DFT-PBEsol predicts that the band of the torsion of CH3 bonded to N (mixed with the skeletal bend at Si bonded to two C, N and O; rock of CH3 bonded to Si; the highest in wavenumber of 3 such; one mode per cell) at the reacting site after the step SiMe2(NMe2)2 → SiMe2(NMe2)* + NMe2* on bare m-HfO₂(-111) (1.3 nm² cell) (remark: such values missed their lab check in r2SCAN+rVV10; the product may have lower forms) has a band position (harmonic approximation) of 375 cm^-1.
rev-vdW-DF2 gives the band of the C-C stretch of CH bonded to two C and Co (the lower in wavenumber of 2 such; one mode per cell) at the reacting site after the step CoCp(CO)2 → Co(C5H5)(CO)* + CO* on bare Rh(111) surface (1.0 nm² cell) (remark: such values missed their lab check in r2SCAN+rVV10; the product may have lower forms) a band position (harmonic approximation) of 1108 cm^-1.
HSE06 at r2SCAN's lattice gives silicon substituting for yttrium paired with fluorine substituting for oxygen (Si_Y–F_O) in C-type Y₂O₃ (charge +2, C1 symmetry, local vibrational mode: the 3rd highest of 4, mainly a stretch of O-Si) (remark: its lab check passed, but had no case like this) a harmonic wavenumber ν̃ of 764 cm^-1.
r2SCAN+rVV10 predicts that the band of the In-O stretch of O bonded to Ga, In and Sn (mixed with the Sn-O stretch of O bonded to Ga, In and Sn; one mode per cell) at the reacting site before the step O-SnMe3* + H2O → O-SnMe2(OH)* + CH4 (earlier: SnMe4 binds at O-H and loses Me as CH4) on amorphous InGaZnO₄ surface with 6.9 OH groups per nm² (1.2 nm² cell) (remark: such values missed their lab check in r2SCAN+rVV10; one small patch, and a learned potential made the glass) has a band position (harmonic approximation) of 536 cm^-1.